Simulation summary

MoN2Ru (No. 194), (11-20) slab, film thickness 4.3 Å / DFT-PBE / electron work function 4.3 eV
iron(II) iodide (No. 164), two-dimensional (2D) nanosheet, 1-layer-thick film / DFT (LDA) / electron work function 5.2 eV
GeSiW (No. 153), (0001) slab, film thickness 4.5 Å / DFT (LDA) (remark: doubtful) / electron work function 4.8 eV
C2TiW, (11-20)-oriented film, approximately 8 Å thick, {110} in cubic notation, with niobium replacing the outermost titanium / DFT-PBEsol / electron work function 4.4 eV
GaGeSbTe4 (No. 160), two-dimensional (2D) nanosheet, 2L / rev-vdW-DF2 (remark: doubtful) / electron work function 5.2 eV
NbSnS2Se2 (Cm), sheet, 2 layers / rev-vdW-DF2 / electron work function 5.9 eV
YCl, sheet / DFT (LDA) / electron work function 5.0 eV
theta-TaN (P-6m2), (11-20) surface, 7.3 Å film / rev-vdW-DF2 / electron work function 4.7 eV [measured: TaN (phase not stated): work function = 4.3 eV (film, approximate, gate metal)]
Au (Fm-3m), (001) surface, 12.4 Å film / DFT (r2SCAN) / electron work function 5.1 eV [measured: work function = 5.47 eV (fcc, single crystal, (001) face)]
NiAs-type platinum monobismuthide, (10-10) slab, film thickness 7.6 Å / DFT-PBEsol / electron work function 4.3 eV
diiron boride (No. 140), (101) slab, film thickness 7.9 Å / DFT (LDA) / electron work function 4.8 eV [measured: Fe2B (I4/mcm): work function = 3.3 eV]
Al2InSbSr (No. 156), (11-20) slab, film thickness 6.8 Å / DFT (LDA) / electron work function 3.9 eV
MoTe4Ti, Bi_Ti in a sheet, dopant: Bi, 16.7% / optB86b-vdW / electron work function 5.0 eV
1T-chromium ditelluride, two-dimensional (2D) nanosheet, 2L / rev-vdW-DF2 / electron work function 5.3 eV
GeBi2Te4 (R3m), sheet, 2 layers / rev-vdW-DF2 (remark: doubtful) / electron work function 5.4 eV
TiW (No. 65), (010) slab, film thickness 6.8 Å / DFT (r2SCAN) / electron work function 4.7 eV